Relaxed structures from a DFT study of these cases:
- P on Si's site with added H near the interface of HfO2/SiO2 on Si0.75Ge0.25(001) strained to Si
- P on Si's site near the interface of HfO2/SiO2 on Si0.75Ge0.25(001) strained to Si

They can include metastable forms and reference structures, such as a clean host or a free molecule. Learned potentials proposed many of the starting structures, and made any amorphous part.

A periodic cell (Ge22H5Hf33O130PSi99, charge +1, net moment 1 μB), relaxed in r2SCAN:
290
Lattice="10.8885 0 0 0 10.8885 0 1.0626 -0.3853 38.1647" pbc="T T T"
O 2.841 2.768 0.109
Si 4.064 3.847 0.217
O 8.332 8.125 0.157
Si 9.497 9.26 0.191
Si 1.598 1.742 0.326
Si 2.047 7.061 0.264
Si 4.1 9.402 0.283
Si 7.224 6.967 0.397
Si 7.519 1.774 0.461
Si 9.153 3.554 0.472
Ge 2.834 0.053 1.55
Si 0.29 8.131 1.462
Si 8.535 0.04 1.631
Si 5.688 2.727 1.581
Si 3.096 5.505 1.629
Ge 5.609 8.175 1.625
Ge 8.322 5.372 1.726
Ge 0.071 2.745 1.767
Si 9.871 6.773 2.913
Si 4.306 1.361 2.953
Ge 1.577 4.208 2.981
Si 1.521 9.516 2.966
Ge 7.032 9.606 2.964
Si 6.925 4.044 3.091
Si 4.352 6.81 3.104
Si 9.773 1.283 3.176
Ge 8.488 8.167 4.273
Si 5.627 0.022 4.391
Ge 2.936 2.743 4.364
Si 8.35 2.7 4.422
Si 0.223 5.492 4.432
Si 2.913 8.192 4.362
Si 5.658 5.418 4.452
Si 0.264 10.841 4.474
Si 7.295 6.593 5.583
Si 1.578 1.383 5.808
Si 6.973 1.37 5.757
Si 4.283 4.111 5.794
Si 9.763 4.064 5.769
Si 1.561 6.873 5.757
Si 9.741 9.518 5.778
Si 4.206 9.592 5.776
H 6.371 7.502 6.561
Ge 8.332 -0.009 7.133
Si 2.938 0.08 7.181
Si 0.21 2.725 7.158
Ge 5.607 2.712 7.156
Si 8.475 5.417 7.174
Ge 2.885 5.477 7.16
Ge 11.058 8.153 7.179
Si 5.36 8.454 7.456
Si 9.704 1.38 8.534
Ge 6.97 4.154 8.526
Ge 1.546 9.589 8.541
Si 4.275 1.39 8.607
Si 1.518 4.115 8.58
P 4.225 6.849 8.618
Si 9.706 6.815 8.605
Si 6.989 9.608 8.659
Si 11.007 0.018 9.926
Si 2.926 2.808 9.919
Si 5.604 5.508 9.946
Si 5.671 0.095 9.996
Ge 8.323 2.728 9.96
Si 11.06 5.462 9.967
Ge 2.894 8.215 10.027
Si 8.345 8.194 9.961
Si 1.523 1.411 11.146
Si 9.672 4.124 11.303
Si 6.951 6.866 11.306
Si 4.375 9.583 11.321
Si 6.979 1.399 11.447
Si 4.266 4.15 11.367
Si 1.507 6.803 11.371
Si 9.666 9.567 11.372
Ge 2.917 0.111 12.521
Ge 11.03 2.672 12.566
Ge 8.287 5.477 12.704
Si 2.944 5.554 12.737
Si 11.054 8.202 12.709
Si 8.309 0.002 12.822
Si 5.63 2.782 12.79
Ge 5.664 8.213 12.791
Ge 1.531 4.086 13.909
Si 1.611 9.609 13.9
Si 4.251 1.35 14.077
Si 9.744 1.334 14.09
Si 9.694 6.861 14.088
Si 6.949 4.128 14.203
Si 4.207 6.931 14.213
Ge 7.015 9.554 14.385
Si 10.881 5.231 15.247
Si 0.515 0.187 15.331
Si 2.612 2.516 15.254
Si 8.68 2.977 15.348
Si 3.229 8.79 15.376
Si 5.024 10.447 15.417
Si 5.804 5.782 15.487
Si 8.227 7.852 15.656
O 1.542 1.386 15.755
O 9.786 4.115 15.805
O 7.021 6.788 15.905
H 0.764 5.859 16.339
O 3.055 3.315 16.589
O 8.152 2.19 16.673
O 11.161 10.249 16.726
H 5.257 0.006 16.819
O 2.447 8.658 16.835
O 5.076 5.433 16.895
O 8.889 8.082 17.136
Si 1.25 9.367 17.707
O 6.46 3.57 18.023
Si 2.577 3.382 18.14
Si 7.836 2.723 18.177
O 1.052 3.978 18.228
O 10.015 5.905 18.157
Si 5.296 4.66 18.297
Si 9.77 7.492 18.383
O 11.203 8.243 18.39
O 9.212 3.466 18.65
O 2.669 1.897 18.74
O 3.811 4.218 18.809
Si 10.487 4.488 18.82
O 1.943 10.269 18.849
O 7.409 1.516 19.133
O 5.941 5.58 19.458
Si 2.056 0.761 19.701
O 8.983 7.73 19.801
O 11.445 1.285 20.056
O 6.655 10.072 20.14
Si 7.515 0.548 20.417
O 10.719 4.737 20.384
O 9.116 0.269 20.576
O 2.925 0.569 21.038
Si 6.386 5.19 20.974
Si 10.373 1.035 21.217
O 7.829 4.527 21.226
Si 9.187 7.991 21.397
Hf 5.992 8.803 21.481
O 5.282 4.154 21.594
O 6.386 6.663 21.673
O 10.368 8.949 21.729
O 7.069 1.207 21.812
O 3.247 5.75 21.819
Hf 9.709 4.462 22
O 4.142 8.223 22.034
O 10.017 2.418 22.06
O 9.314 6.58 22.245
O 7.853 8.579 22.224
O 2.852 3.132 22.323
O 1.544 7.69 22.304
Si 3.885 4.359 22.351
O 11.018 0.273 22.495
Si 3.008 7.177 22.526
O 5.377 10.279 22.738
Hf 3.149 1.026 22.956
O 11.29 4.809 23.303
Hf 0.686 9.226 23.28
O 2.575 9.948 23.446
Hf 7.576 6.638 23.503
Hf 6.574 0.842 23.703
O 4.901 1.956 23.75
O 1.583 1.803 23.886
O 3.835 4.595 24.007
O 6.466 5.004 23.974
Hf 10.427 1.529 24.122
O 8.856 4.857 24.107
O 8.402 1.974 24.166
O 3.341 7.201 24.201
O 5.873 7.612 24.2
Hf 1.842 3.819 24.33
Hf 4.429 9.187 24.288
O 11.459 7.818 24.814
Hf 10.427 6.023 24.894
O 10.632 10.59 24.891
O 8.731 7.446 24.951
Hf 5.034 5.915 25.14
O 6.215 10.137 25.05
O 3.711 0.327 25.212
Hf 7.497 3.599 25.17
O 10.995 3.066 25.414
O 1.377 5.469 25.624
O 6.577 1.66 25.71
Hf 4.539 2.19 25.886
O 2.712 2.999 26.054
O 5.583 4.003 26.084
Hf 2.151 7.306 26.165
O 3.711 8.761 26.188
O 6.699 6.256 26.477
O 3.755 6.013 26.664
O 8.599 9.756 26.682
O 9.787 5.979 26.768
Hf 6.814 -0.263 26.917
Hf 8.294 7.573 26.945
Hf 10.517 10.407 26.944
O 1.451 0.763 27.005
O 1.274 9.105 27.024
O 7.992 3.741 27.062
Hf 3.014 10.461 27.061
O 9.92 1.44 27.184
Hf 0.934 2.702 27.31
O 4.687 0.871 27.511
O 6.494 8.794 27.712
Hf 6.505 4.899 28.045
O 1.936 6.886 28.227
O 9.968 7.927 28.182
O 7.264 1.113 28.349
O 10.386 3.896 28.36
Hf 8.872 2.478 28.53
O 2.238 3.773 28.475
O 4.901 3.643 28.602
Hf 3.371 5.456 28.644
O 8.018 6.153 28.705
Hf 9.95 5.837 28.906
O 5.218 6.367 29.002
O 2.765 9.701 29.02
O 10.616 10.318 29.029
Hf 0.829 8.495 29.131
Hf 5.595 1.861 29.356
O 0.922 1.85 29.505
Hf 5.765 8.305 29.541
O 7.293 3.451 29.559
O 5.405 10.457 29.81
O 3.728 1.485 30.056
O 11.063 6.92 30.274
O 9.272 1.862 30.429
Hf 2.356 2.949 30.352
O 2.906 5.093 30.536
O 7.381 8.175 30.521
Hf 10.897 0.472 30.736
Hf 3.603 10.339 30.67
O 9.532 4.645 30.896
O 4.4 8.445 31.042
O 0.92 9.343 31.041
O 5.85 2.481 31.394
Hf 7.925 3.222 31.543
O 1.944 0.838 31.76
O 1.054 3.671 31.806
Si 10.574 4.483 32.11
Si 7.707 8.385 32.088
O 3.5 3.36 32.229
O 7.074 4.906 32.232
Hf 11.159 7.847 32.285
O 9.879 0.069 32.428
O 2.389 7.191 32.413
O 9.168 7.83 32.368
O 7.452 9.936 32.45
Hf 2.509 5.164 32.604
Si 4.83 2.579 32.666
O 7.806 1.689 32.791
O 11.228 5.793 32.78
O 6.497 7.572 32.91
O 3.213 9.817 32.854
Si 8.403 0.223 33.062
Si 2.748 0.454 33.143
O 4.26 1.1 33.052
O 4.722 5.921 33.096
Hf 4.054 7.931 33.102
O 9.76 3.562 33.214
Si 6.371 5.919 33.239
O 5.441 3.296 34.003
O 11.208 8.69 34.089
O 1.927 0.755 34.468
O 2.431 5.165 34.574
O 8.259 0.029 34.688
O 7.182 5.819 34.658
Si 9.979 3.407 34.868
O 3.414 7.587 34.969
O 11.507 2.861 35.22
O 8.795 2.473 35.421
O 9.634 4.881 35.425
O 9.265 7.441 35.408
O 3.49 2.516 35.499
Si 5.117 2.769 35.522
Si 10.766 8.108 35.514
Si 1.956 1.939 35.58
Si 8.489 6.033 35.605
Si 2.443 6.421 35.583
Si 7.809 1.204 35.694
O 6.198 1.539 35.673
O 11.829 6.952 35.905
O 5.452 3.762 36.783
O 10.815 9.191 36.766
O 1.858 1.25 37.052
O 2.878 5.847 37.054
O 7.877 5.963 37.116
O 8.141 0.721 37.197
H 10.738 3.617 37.334
H 5.83 9.618 37.266
O 4.073 7.908 37.953

A periodic cell (Ge22H5Hf33O130PSi99, charge +2), relaxed in r2SCAN:
290
Lattice="10.8885 0 0 0 10.8885 0 1.0626 -0.3853 38.1647" pbc="T T T"
O 2.843 2.772 0.13
Si 4.059 3.859 0.205
O 8.322 8.141 0.179
Si 9.491 9.271 0.179
Si 1.593 1.752 0.317
Si 2.022 7.06 0.256
Si 4.082 9.409 0.264
Si 7.217 6.977 0.384
Si 7.518 1.796 0.452
Si 9.156 3.573 0.464
Ge 2.831 0.064 1.539
Si 0.271 8.141 1.468
Si 8.536 0.057 1.616
Si 5.686 2.751 1.584
Si 3.085 5.511 1.617
Ge 5.596 8.184 1.607
Ge 8.316 5.385 1.721
Ge 0.066 2.753 1.761
Si 4.304 1.369 2.94
Si 9.855 6.775 2.924
Ge 7.019 9.624 2.936
Ge 1.573 4.214 2.971
Si 1.524 9.522 2.957
Si 6.936 4.059 3.099
Si 4.339 6.821 3.083
Si 9.773 1.29 3.168
Ge 8.467 8.202 4.277
Si 5.634 0.038 4.379
Ge 2.932 2.745 4.35
Si 8.354 2.702 4.422
Si 5.624 5.425 4.449
Si 0.225 5.495 4.428
Si 2.906 8.191 4.355
Si 0.265 -0.045 4.464
Si 7.281 6.593 5.567
Si 1.584 1.38 5.795
Si 6.975 1.376 5.756
Si 4.273 4.099 5.798
Si 9.768 4.066 5.763
Si 1.56 6.876 5.756
Si 9.749 9.528 5.782
Si 4.222 9.587 5.756
H 6.395 7.448 6.636
Ge 8.343 0.007 7.131
Si 2.941 0.08 7.182
Si 0.217 2.726 7.164
Ge 5.608 2.711 7.156
Si 8.469 5.421 7.189
Ge 2.877 5.472 7.155
Ge 11.062 8.154 7.179
Si 5.426 8.408 7.419
Si 9.716 1.383 8.543
Ge 6.969 4.142 8.535
Ge 1.548 9.588 8.541
Si 4.277 1.393 8.607
Si 1.524 4.111 8.587
P 4.245 6.823 8.608
Si 9.716 6.819 8.61
Si 7.021 9.606 8.661
Si 11.018 0.017 9.934
Si 2.931 2.804 9.928
Si 5.669 0.088 9.992
Ge 8.335 2.727 9.968
Si 5.62 5.5 9.965
Si 11.065 5.456 9.971
Ge 2.908 8.22 10.023
Si 8.356 8.186 9.979
Si 1.533 1.408 11.157
Si 9.681 4.12 11.315
Si 6.963 6.861 11.322
Si 4.386 9.577 11.329
Si 6.994 1.384 11.443
Si 4.276 4.139 11.377
Si 1.528 6.791 11.364
Si 9.683 9.562 11.381
Ge 2.928 0.106 12.528
Ge 11.038 2.666 12.575
Si 2.957 5.547 12.743
Ge 8.299 5.469 12.72
Si 11.076 8.194 12.708
Si 8.319 -0.009 12.829
Si 5.642 2.764 12.791
Ge 5.674 8.208 12.8
Ge 1.54 4.082 13.914
Si 1.624 9.602 13.903
Si 4.261 1.342 14.087
Si 9.751 1.327 14.095
Si 9.713 6.856 14.091
Si 6.956 4.113 14.208
Si 4.216 6.927 14.22
Ge 7.024 9.547 14.395
Si 0.521 0.176 15.334
Si 2.62 2.512 15.261
Si 10.894 5.226 15.26
Si 8.688 2.965 15.359
Si 3.237 8.784 15.387
Si 5.034 10.441 15.43
Si 5.81 5.77 15.492
O 1.549 1.378 15.741
Si 8.242 7.844 15.661
O 9.794 4.109 15.796
O 7.041 6.77 15.879
H 0.782 5.854 16.346
O 3.054 3.315 16.588
O 8.161 2.174 16.675
O 11.167 10.235 16.72
H 5.274 0.004 16.828
O 2.449 8.648 16.834
O 5.079 5.438 16.895
O 8.897 8.075 17.134
Si 1.254 9.36 17.716
O 6.462 3.568 17.99
Si 2.576 3.379 18.147
O 10.019 5.899 18.145
Si 7.833 2.718 18.181
O 1.051 3.975 18.221
Si 5.302 4.655 18.298
Si 9.773 7.483 18.391
O 11.206 8.235 18.389
O 9.211 3.465 18.639
O 2.668 1.891 18.733
O 3.815 4.215 18.803
Si 10.487 4.484 18.825
O 1.952 10.269 18.841
O 7.393 1.519 19.135
O 5.954 5.568 19.453
Si 2.058 0.759 19.705
O 8.981 7.724 19.798
O 11.445 1.279 20.05
O 6.652 10.068 20.135
Si 7.512 0.543 20.417
O 10.718 4.736 20.383
O 9.116 0.272 20.557
O 2.93 0.566 21.036
Si 6.389 5.186 20.977
Si 10.37 1.032 21.212
O 7.832 4.52 21.22
Si 9.187 7.99 21.397
Hf 5.989 8.804 21.485
O 5.281 4.153 21.589
O 6.39 6.662 21.666
O 10.371 8.947 21.715
O 7.073 1.2 21.813
O 3.247 5.747 21.815
Hf 9.707 4.459 22.006
O 4.14 8.22 22.022
O 10.016 2.417 22.052
O 9.312 6.578 22.241
O 7.854 8.581 22.222
O 2.854 3.129 22.319
Si 3.885 4.357 22.349
O 1.543 7.687 22.299
O 11.011 0.27 22.491
Si 3.007 7.176 22.521
O 5.371 10.281 22.738
Hf 3.151 1.025 22.958
O 11.29 4.809 23.3
Hf 0.685 9.223 23.274
O 2.573 9.946 23.441
Hf 7.575 6.64 23.503
Hf 6.572 0.841 23.705
O 4.901 1.957 23.75
O 1.58 1.802 23.881
O 3.834 4.594 24.005
O 6.466 5.005 23.971
Hf 10.426 1.527 24.118
O 8.856 4.856 24.101
O 8.401 1.975 24.163
O 3.34 7.201 24.197
O 5.871 7.614 24.192
Hf 1.841 3.817 24.327
Hf 4.425 9.188 24.288
O 11.458 7.816 24.809
Hf 10.427 6.022 24.892
O 8.731 7.446 24.949
O 10.632 10.589 24.888
Hf 5.032 5.916 25.137
O 6.211 10.136 25.05
O 3.707 0.328 25.208
Hf 7.496 3.599 25.168
O 10.993 3.066 25.41
O 1.375 5.468 25.622
O 6.577 1.66 25.71
Hf 4.538 2.193 25.884
O 2.709 2.999 26.051
O 5.581 4.004 26.082
Hf 2.148 7.306 26.161
O 3.708 8.762 26.187
O 6.696 6.258 26.474
O 3.753 6.014 26.662
O 8.597 9.756 26.679
O 9.784 5.978 26.766
Hf 6.813 -0.264 26.915
Hf 8.291 7.574 26.942
Hf 10.514 10.408 26.94
O 1.447 0.765 27.006
O 1.271 9.106 27.021
O 7.989 3.741 27.061
Hf 3.011 10.463 27.057
O 9.917 1.441 27.182
Hf 0.929 2.704 27.304
O 4.681 0.874 27.509
O 6.495 8.793 27.712
Hf 6.501 4.901 28.042
O 1.929 6.883 28.224
O 9.965 7.926 28.179
O 7.259 1.112 28.35
O 10.382 3.895 28.361
Hf 8.867 2.478 28.526
O 2.234 3.772 28.474
O 4.896 3.643 28.6
Hf 3.367 5.457 28.639
O 8.015 6.152 28.704
Hf 9.947 5.838 28.9
O 5.214 6.367 29.001
O 2.761 9.698 29.015
O 10.612 10.317 29.027
Hf 0.826 8.496 29.125
Hf 5.59 1.861 29.35
O 0.917 1.849 29.509
Hf 5.764 8.304 29.539
O 7.287 3.449 29.557
O 5.397 10.452 29.806
O 3.725 1.483 30.061
Hf 2.353 2.948 30.349
O 11.056 6.924 30.276
O 9.264 1.86 30.43
O 2.9 5.097 30.535
O 7.379 8.181 30.525
Hf 10.891 0.473 30.732
Hf 3.596 10.336 30.663
O 9.526 4.642 30.9
O 4.397 8.443 31.045
O 0.922 9.345 31.038
O 5.85 2.474 31.395
Hf 7.921 3.219 31.536
O 1.942 0.838 31.764
O 1.053 3.672 31.807
Si 10.572 4.483 32.109
Si 7.704 8.391 32.09
O 3.5 3.364 32.227
O 7.072 4.904 32.236
Hf 11.155 7.846 32.272
O 9.878 0.07 32.433
O 2.385 7.194 32.417
O 9.164 7.835 32.378
O 7.448 9.939 32.462
Hf 2.506 5.166 32.594
Si 4.828 2.58 32.661
O 7.808 1.697 32.807
O 11.225 5.794 32.78
O 6.494 7.574 32.912
O 3.216 9.82 32.86
Si 8.403 0.227 33.064
Si 2.747 0.456 33.142
O 4.256 1.109 33.072
O 4.719 5.922 33.099
Hf 4.053 7.933 33.094
O 9.764 3.562 33.221
Si 6.368 5.921 33.234
O 5.437 3.303 34.001
O 11.213 8.689 34.087
O 1.926 0.759 34.471
O 2.423 5.162 34.574
O 8.263 0.034 34.697
O 7.18 5.822 34.659
Si 9.979 3.412 34.865
O 3.417 7.587 34.976
O 11.503 2.867 35.237
O 8.799 2.482 35.442
O 9.636 4.885 35.434
O 9.265 7.446 35.422
O 3.488 2.522 35.519
Si 5.113 2.775 35.512
Si 10.769 8.108 35.505
Si 1.953 1.945 35.574
Si 8.49 6.036 35.594
Si 2.441 6.422 35.572
Si 7.806 1.215 35.687
O 6.195 1.549 35.68
O 11.831 6.959 35.923
O 5.449 3.769 36.782
O 10.812 9.196 36.764
O 1.853 1.257 37.054
O 2.87 5.843 37.054
O 7.878 5.964 37.115
O 8.122 0.736 37.206
H 5.809 9.613 37.241
H 10.751 3.656 37.339
O 4.036 7.922 37.969

A periodic cell (Ge22H5Hf33O130PSi99, charge +2), relaxed in r2SCAN:
290
Lattice="10.8885 0 0 0 10.8885 0 1.0626 -0.3853 38.1647" pbc="T T T"
O 2.832 2.762 0.125
Si 4.045 3.851 0.205
O 8.301 8.145 0.167
Si 9.475 9.269 0.179
Si 4.061 9.379 0.241
Si 1.579 1.745 0.305
Si 1.989 7.036 0.261
Si 7.198 6.981 0.38
Si 7.5 1.798 0.459
Si 9.133 3.573 0.462
Ge 2.813 0.038 1.5
Si 0.239 8.124 1.48
Si 8.518 0.054 1.619
Si 5.676 2.763 1.596
Si 3.069 5.5 1.618
Ge 5.583 8.188 1.612
Ge 10.935 2.744 1.747
Ge 8.283 5.379 1.72
Si 4.298 1.328 2.895
Si 9.786 6.786 2.936
Si 1.512 9.516 2.943
Ge 1.548 4.202 2.956
Ge 7.024 9.612 2.951
Si 6.902 4.084 3.127
Si 4.329 6.807 3.079
Si 9.755 1.293 3.168
Ge 2.898 2.674 4.277
Si 2.919 8.202 4.336
Ge 8.392 8.16 4.343
Si 5.619 0.025 4.37
Si 8.33 2.71 4.417
Si 0.168 5.471 4.397
Si 0.249 10.83 4.449
Si 5.634 5.485 4.495
Si 4.264 4.032 5.694
Si 1.491 6.907 5.683
Si 1.577 1.35 5.782
Si 6.962 1.375 5.752
Si 9.712 4.086 5.773
Si 7.037 6.811 5.827
Si 4.265 9.546 5.773
Si 9.734 9.521 5.769
Ge 2.564 5.175 6.834
Ge 8.356 0.017 7.124
Si 11.063 2.696 7.132
Si 2.968 0.059 7.162
Ge 5.597 2.723 7.153
Si 8.417 5.478 7.175
Ge 11.052 8.157 7.186
Si 5.719 8.256 7.169
H 3.681 6.169 7.966
Ge 6.991 4.141 8.529
Ge 1.579 9.578 8.526
Si 4.293 1.375 8.595
Si 9.723 1.363 8.551
Si 1.479 4.049 8.594
Si 9.718 6.806 8.611
Si 7.045 9.574 8.608
P 4.539 7.035 8.765
Si 11.056 0.009 9.932
Si 2.966 2.799 9.914
Si 5.707 0.065 9.955
Ge 8.354 2.726 9.965
Si 5.716 5.493 10.03
Si 11.084 5.464 9.965
Si 8.393 8.206 9.971
Ge 2.957 8.268 10.051
Si 1.562 1.416 11.154
Si 9.703 4.126 11.313
Si 7.016 1.368 11.425
Si 4.299 4.145 11.381
Si 1.577 6.786 11.35
Si 7.039 6.882 11.36
Si 4.425 9.619 11.354
Si 9.718 9.564 11.384
Ge 2.964 0.141 12.546
Ge 11.058 2.669 12.569
Ge 8.358 5.481 12.748
Si 11.121 8.193 12.699
Si 8.348 -0.008 12.827
Si 5.675 2.76 12.782
Si 2.986 5.548 12.751
Ge 5.705 8.219 12.808
Ge 1.562 4.081 13.911
Si 1.661 9.609 13.896
Si 9.777 1.331 14.094
Si 4.3 1.362 14.108
Si 9.772 6.867 14.112
Si 6.989 4.115 14.201
Si 4.247 6.934 14.223
Ge 7.055 9.554 14.401
Si 0.548 0.176 15.328
Si 2.644 2.519 15.267
Si 10.933 5.224 15.278
Si 8.716 2.969 15.362
Si 3.266 8.792 15.39
Si 5.066 10.448 15.439
Si 5.842 5.771 15.489
O 1.58 1.374 15.738
Si 8.274 7.85 15.664
O 9.821 4.112 15.801
O 7.08 6.764 15.87
H 0.834 5.826 16.369
O 3.057 3.33 16.595
O 8.181 2.181 16.677
O 11.187 10.235 16.712
H 5.306 0.006 16.839
O 2.47 8.654 16.833
O 5.108 5.441 16.892
O 8.914 8.085 17.142
Si 1.274 9.365 17.713
O 6.473 3.564 17.994
O 10.035 5.906 18.146
Si 7.848 2.72 18.183
Si 2.587 3.39 18.155
O 1.061 3.981 18.235
Si 5.319 4.659 18.298
Si 9.792 7.49 18.396
O 11.225 8.241 18.39
O 9.221 3.473 18.644
O 2.684 1.902 18.741
O 3.829 4.228 18.802
Si 10.497 4.492 18.832
O 1.969 10.279 18.836
O 7.411 1.517 19.134
O 5.971 5.572 19.452
Si 2.07 0.765 19.706
O 8.998 7.728 19.801
O 0.566 1.281 20.049
O 6.661 10.069 20.136
Si 7.523 0.544 20.419
O 10.723 4.748 20.39
O 9.126 0.272 20.562
O 2.938 0.568 21.039
Si 6.396 5.189 20.98
Si 10.381 1.034 21.213
O 7.836 4.521 21.227
Si 9.193 7.993 21.403
Hf 5.994 8.806 21.486
O 5.284 4.157 21.587
O 6.394 6.665 21.668
O 10.374 8.953 21.723
O 7.08 1.202 21.813
O 3.249 5.749 21.815
Hf 9.711 4.461 22.012
O 4.145 8.222 22.022
O 10.025 2.419 22.051
O 9.317 6.581 22.245
O 7.859 8.583 22.223
O 2.857 3.131 22.319
Si 3.888 4.359 22.35
O 1.547 7.691 22.3
O 11.025 0.274 22.491
Si 3.011 7.178 22.522
O 5.377 10.282 22.739
Hf 3.155 1.028 22.962
O 11.294 4.813 23.304
Hf 0.691 9.226 23.279
O 2.579 9.948 23.444
Hf 7.579 6.643 23.506
Hf 6.577 0.844 23.706
O 4.905 1.959 23.751
O 1.585 1.806 23.885
O 3.837 4.596 24.005
O 6.469 5.008 23.972
Hf 10.43 1.53 24.119
O 8.859 4.858 24.104
O 8.405 1.979 24.163
O 3.344 7.204 24.198
O 5.875 7.617 24.194
Hf 1.845 3.821 24.331
Hf 4.429 9.19 24.29
O 11.462 7.818 24.812
Hf 10.429 6.024 24.896
O 10.634 10.592 24.889
O 8.733 7.449 24.952
Hf 5.034 5.918 25.138
O 6.214 10.139 25.052
O 3.709 0.331 25.21
Hf 7.499 3.601 25.17
O 10.995 3.068 25.411
O 1.378 5.471 25.627
O 6.58 1.663 25.711
Hf 4.54 2.195 25.887
O 2.712 3.001 26.054
O 5.584 4.006 26.082
Hf 2.151 7.309 26.164
O 3.71 8.765 26.188
O 6.697 6.26 26.475
O 3.756 6.016 26.663
O 8.598 9.757 26.681
O 9.784 5.979 26.768
Hf 6.814 -0.262 26.918
Hf 8.292 7.576 26.945
Hf 10.515 10.411 26.941
O 1.448 0.767 27.006
O 1.272 9.108 27.023
O 7.99 3.744 27.064
Hf 3.012 10.466 27.059
O 9.917 1.443 27.183
Hf 0.929 2.705 27.306
O 4.684 0.875 27.511
O 6.494 8.795 27.715
Hf 6.501 4.902 28.043
O 1.932 6.886 28.226
O 9.966 7.927 28.181
O 7.26 1.113 28.352
O 10.382 3.897 28.363
Hf 8.867 2.479 28.529
O 2.233 3.772 28.475
O 4.896 3.644 28.598
Hf 3.367 5.456 28.64
O 8.014 6.155 28.706
Hf 9.946 5.838 28.903
O 5.213 6.368 29.004
O 2.76 9.701 29.018
O 10.611 10.319 29.028
Hf 0.825 8.497 29.127
Hf 5.588 1.863 29.351
O 0.913 1.849 29.508
Hf 5.76 8.305 29.541
O 7.285 3.45 29.558
O 5.396 10.454 29.808
O 3.723 1.485 30.059
Hf 2.348 2.947 30.349
O 11.056 6.923 30.277
O 9.261 1.861 30.433
O 2.896 5.097 30.534
O 7.376 8.184 30.526
Hf 10.887 0.473 30.734
Hf 3.595 10.338 30.666
O 9.521 4.644 30.898
O 4.394 8.445 31.049
O 0.914 9.345 31.04
O 5.845 2.477 31.396
Hf 7.916 3.22 31.539
O 1.939 0.838 31.76
O 1.046 3.672 31.806
Si 10.566 4.485 32.107
Si 7.697 8.391 32.092
O 3.492 3.363 32.226
O 7.065 4.905 32.232
Hf 11.147 7.847 32.274
O 9.872 0.071 32.434
O 2.377 7.196 32.418
O 9.157 7.832 32.378
O 7.443 9.939 32.467
Hf 2.5 5.167 32.593
Si 4.821 2.581 32.661
O 7.801 1.696 32.807
O 11.218 5.795 32.78
O 6.486 7.574 32.911
O 3.208 9.82 32.863
Si 8.398 0.228 33.067
Si 2.741 0.457 33.14
O 4.25 1.108 33.068
O 4.71 5.923 33.095
Hf 4.043 7.933 33.099
O 9.752 3.565 33.217
Si 6.358 5.921 33.231
O 5.427 3.306 34.001
O 11.202 8.693 34.087
O 1.914 0.764 34.463
O 2.413 5.155 34.571
O 8.257 0.037 34.7
O 7.168 5.822 34.657
Si 9.965 3.415 34.863
O 3.407 7.576 34.981
O 11.489 2.87 35.233
O 8.784 2.486 35.44
O 9.624 4.889 35.429
O 9.252 7.449 35.418
O 3.475 2.524 35.514
Si 5.101 2.776 35.511
Si 10.758 8.109 35.503
Si 1.94 1.949 35.567
Si 8.477 6.039 35.592
Si 2.425 6.412 35.573
Si 7.793 1.218 35.689
O 6.181 1.548 35.675
O 11.816 6.955 35.914
O 5.435 3.767 36.783
O 10.805 9.194 36.765
O 1.836 1.258 37.044
O 2.834 5.822 37.057
O 7.862 5.966 37.11
O 8.101 0.744 37.21
H 5.785 9.564 37.208
H 10.722 3.662 37.337
O 4.013 7.886 37.968
